First-principles data

HISS predicts that Sc2PtNiZn4 [Amm2] has a calculated Eg of 0.00 eV.

PBEsol gives Y6Mg2C [C2/m, no. 12] a unit cell dimension a of 12.04 Å, a unit-cell parameter b of 6.986 Å, a c of 6.968 Å, a crystallographic density Dx of 4.127 g/cm³, a mean nearest-neighbour distance of 2.591 Å and a β (conventional cell) of 125.3 deg.

HISS gives a (110)-oriented surface of thortveitite-type Ca2As2O7 (film thickness 11.1 Å) (remark: doubtful: the cells may differ in a second way, such as a distortion that only some of them made, so their differences needn't come from the stated change) a VBM depth below vacuum of 8.52 eV.

LAK gives a two-dimensional (2D) nanosheet of HfSHBr (remark: doubtful) an EA of 4.07 eV.

HSE06 predicts that N substituting for O (4-fold site) in KSbP2O8 [R-3] (1 in 32) (remark: doubtful) has a calculated widest band gap in the vicinity of the Fermi level of 2.095 eV.

PBEsol predicts that a Co-for-Si substitution in Al3Fe2Si [Fd-3m, no. 227] (1 in every 4 substituted) has a mean density of states in a window of roughly ±0.4 eV centred on EF of 0.741 states/eV per atom, a spin polarization near EF of -12.79 %, a net magnetic moment of the simulation cell (spin only) of 2.087 Bohr magnetons and a maximum spin magnetic moment on a single atom of 0.880 Bohr magnetons.

r2SCAN predicts that a (101)-oriented surface of AgSc4Mg [P4/mmm, no. 123] (film thickness 12.6 Å) has a mean density of states in a window of roughly ±0.2 eV centred on EF of 1.583 states/eV per atom.

MACE-MPA-0 (machine-learned potential) predicts that a Co-for-Ru substitution in RuLa3 [Pnma, no. 62] (1 in every 8 substituted) has a substitution energy E_sub of 0.50 eV.

PBEsol gives Ag2Pd9Cr [P4/mmm, no. 123] (remark: not the ground state) a mean density of states in a window of roughly ±0.4 eV centred on EF of 1.128 states/eV per atom, a spin polarization near EF of 21.07 % and a maximum spin magnetic moment on a single atom of 2.687 Bohr magnetons.

r2SCAN+D4 predicts that CuAuBa2 [R3m, no. 160] has a mean density of states in a window of roughly ±0.2 eV centred on EF of 0.644 states/eV per atom and a mean Fermi velocity ⟨vF⟩ of 3.556 10⁵ m/s.

r2SCAN predicts that a (001) film of ScTiSi (about 7 Å thick (on the ordered crystal's own axes), with Zr for the outermost Sc) has a work function of 3.04 eV.

vdW-DF2 predicts that a neutral Al vacancy (6-fold site) in Al2S3 [C2/m, no. 12] (60 atoms/cell) (remark: doubtful: the moment doesn't fit the electron count, so bands are partly filled on this k-mesh) has a net magnetic moment of the simulation cell (spin only) of 2.569 Bohr magnetons and a maximum spin magnetic moment on a single atom of 0.254 Bohr magnetons.

HSE03 predicts that an Ir-for-Co substitution (site 2 of 4) in Co4Si5 [P2_1/m, no. 11] (1 in every 16 substituted) has a mean density of states in a window of roughly ±0.4 eV centred on EF of 0.166 states/eV per atom.

HSE06 gives a Bi-for-Te substitution (site 2 of 2) in ordered CdS0.25Te0.75 [Amm2, no. 38] (1 in every 12 substituted) a calculated widest band gap in the vicinity of the Fermi level of 0.366 eV.

LDA gives InNi2Pu2 [P4/mbm, no. 127] (remark: not the ground state) a mean density of states in a window of roughly ±0.4 eV centred on EF of 2.799 states/eV per atom, a spin polarization near EF of 77.77 % and a maximum spin magnetic moment on a single atom of 4.598 Bohr magnetons.

PBEsol predicts that the (110) surface of TiAuAl [F-43m] (10.7 Å film) has a calculated Eg of 0.00 eV.

r2SCAN+rVV10 predicts that a neutral Ru vacancy in RuAsO4 [I4_1md, no. 109] (24 atoms/cell) has a mean density of states in a window of roughly ±0.4 eV centred on EF of 0.368 states/eV per atom.

r2SCAN+D3(BJ) gives a neutral Li antisite on the La site in ReLa2LiO6 [P2_1/c, no. 14] (40-atom supercell, elemental reference states) (remark: doubtful: it includes the strain energy of another functional's geometry) an E_f of 4.32 eV.

vdW-DF gives a two-dimensional (2D) nanosheet of InSrBF6 [P1, no. 1] (2L) an electron effective mass of 0.71 m_e.

HSE06 predicts that a (0001)-oriented surface of Nb3Se4 [P6_3/m, no. 176] (film thickness 8.6 Å) has a mean density of states in a window of roughly ±0.2 eV centred on EF of 0.403 states/eV per atom.

r2SCAN gives a Mg-for-Tl substitution in RhTlFr2F6 [Fm-3m, no. 225] (1 in every 4 substituted) a unit cell dimension a of 9.135 Å, a mean distance between the dopant and its 6 nearest neighbours of 2.224 Å and a volume change per atom of -5.524 %.

r2SCAN predicts that a neutral Si vacancy (site 2 of 4) in TaSi2C3 [Cm] (36-atom cell) has a mean density of states in a window of roughly ±0.4 eV centred on EF of 0.167 states/eV per atom.

HSE06 predicts that the (001) surface of In5PAs4 [I4/mmm] (14.0 Å film) has a calculated Eg of 0.00 eV.

HSE06 gives ordered Pd2NiSi3.5Ge0.5 [Cm, no. 8] (remark: doubtful: it includes the strain energy of another functional's geometry) a mixing enthalpy with respect to R-3m Pd2NiGe4 and R-3m Pd2NiSi4 of -0.754 meV atom⁻¹.

PBEsol predicts that a neutral Ti-on-Mo antisite (8-fold site) in TiTaMo2 [P4mm] (32-atom cell) has a mean density of states in a window of roughly ±0.4 eV centred on EF of 1.069 states/eV per atom.

HISS gives a neutral Ga antisite on the Al site (site 1 of 3) in Al4Ga3CuCa2 [P-4m2, no. 115] (30 atoms/cell) a mean density of states in a window of roughly ±0.4 eV centred on EF of 0.206 states/eV per atom.

PBEsol predicts that Au substituting for Pd in CaYRhPd [F-43m] (1 in 8) has a mean density of states in a window of roughly ±0.4 eV centred on EF of 0.449 states/eV per atom.

HSE06 predicts that a neutral Al self-interstitial in Al5Ir [I4/mcm, no. 140] (Ir-rich environment, 24 atoms per supercell) (remark: doubtful: it includes the strain energy of another functional's geometry) has an E_f of 2.07 eV.

r2SCAN gives SnAg4 [I4/m, no. 87] an E_form of 0.02 eV atom⁻¹.

PBEsol gives a neutral Nb antisite on the Hf site (site 2 of 3) in NbTa2Hf3N6 [P3m1, no. 156] (48 atoms/cell) a mean density of states in a window of roughly ±0.4 eV centred on EF of 0.293 states/eV per atom.

PBEsol predicts that a (001)-oriented surface of ScTbGe [I4/mmm, no. 139] (film thickness 7.7 Å) has a maximum spin magnetic moment on a single atom of 5.749 Bohr magnetons.

N12 predicts that a Si-for-Ge substitution in CuZrGe [I4/mmm, no. 139] (1 in every 10 substituted) has a mean density of states in a window of roughly ±0.4 eV centred on EF of 0.339 states/eV per atom.